- melt-quenched amorphous Ge–As–Te–Se (26 at.% Ge, 44 at.% As, 21 at.% Te and 9 at.% Se): r²SCAN with HSE06's shift (remark: a learned potential made the glass; this method failed a lab check: Tauc gap, between like materials) calculated Tauc gap 0.626 eV
- melt-quenched amorphous Si-B-Ba-O-N (cation ratio Si:B:Ba = 59:25:16, N/(N+O) = 0.55): r²SCAN with HSE06's shift (remark: a learned potential made the glass) calculated Tauc gap 4.801 eV, refractive index at 633 nm 1.774
- melt-quenched amorphous Sn–Ge–Te (5 at.% Sn, 36 at.% Ge and 59 at.% Te): r²SCAN with HSE06's shift (remark: a learned potential made the glass; this method failed a lab check: Tauc gap, between like materials) calculated Tauc gap 0.331 eV
- melt-quenched amorphous Hf₀.₄Al₀.₃₁Ta₀.₂₉Ox: r²SCAN with HSE06's shift (remark: a learned potential made the glass) calculated Tauc gap 5.165 eV, refractive index at 633 nm 1.985
- amorphous Sn79Al21 oxide: r²SCAN with HSE06's shift (remark: a learned potential made the glass) calculated Tauc gap 2.493 eV, refractive index at 633 nm 1.995
- melt-quenched amorphous Sn₀.₅₅Si₀.₂₈In₀.₁₇Ox: r²SCAN with HSE06's shift (remark: a learned potential made the glass) calculated Tauc gap 2.821 eV, refractive index at 633 nm 1.921
- melt-quenched amorphous Al₀.₆₂B₀.₂Si₀.₁₁Ca₀.₀₇Ox: r²SCAN with HSE06's shift (remark: a learned potential made the glass) calculated Tauc gap 6.256 eV, refractive index at 633 nm 1.625
- melt-quenched amorphous Al-Zr-Hf-O-N (cation ratio Al:Zr:Hf = 55:28:17, N/(N+O) = 0.37): r²SCAN with HSE06's shift (remark: a learned potential made the glass) calculated Tauc gap 3.736 eV, refractive index at 633 nm 2.155
- amorphous Al65Ta28Hf7 oxide: r²SCAN with HSE06's shift (remark: a learned potential made the glass) calculated Tauc gap 5.012 eV, refractive index at 633 nm 1.819
- melt-quenched amorphous Hf₀.₅₅Al₀.₄Zr₀.₀₅Ox: r²SCAN with HSE06's shift (remark: a learned potential made the glass) calculated Tauc gap 5.582 eV, refractive index at 633 nm 1.958
- amorphous Ta84Ge9Ti7 oxide: r²SCAN with HSE06's shift (remark: a learned potential made the glass) calculated Tauc gap 4.558 eV, refractive index at 633 nm 2.097
- melt-quenched amorphous B₀.₅₄Si₀.₄₆Ox: r²SCAN with HSE06's shift (remark: a learned potential made the glass) calculated Tauc gap 8.200 eV, refractive index at 633 nm 1.443
- melt-quenched amorphous Hf-Si-O-N (cation ratio Hf:Si = 84:16, N/(N+O) = 0.33): r²SCAN with HSE06's shift (remark: a learned potential made the glass) calculated Tauc gap 3.817 eV, refractive index at 633 nm 2.249
- melt-quenched amorphous Si₀.₆₈Mg₀.₃₂Ox: r²SCAN with HSE06's shift (remark: a learned potential made the glass) calculated Tauc gap 6.148 eV, refractive index at 633 nm 1.540
- melt-quenched amorphous Si₀.₅Al₀.₂₅Ba₀.₂₅Ox: r²SCAN with HSE06's shift (remark: a learned potential made the glass) calculated Tauc gap 6.068 eV, refractive index at 633 nm 1.601
- melt-quenched amorphous Hf₀.₆₃Ta₀.₃₇Ox: r²SCAN with HSE06's shift (remark: a learned potential made the glass) calculated Tauc gap 4.712 eV, refractive index at 633 nm 2.139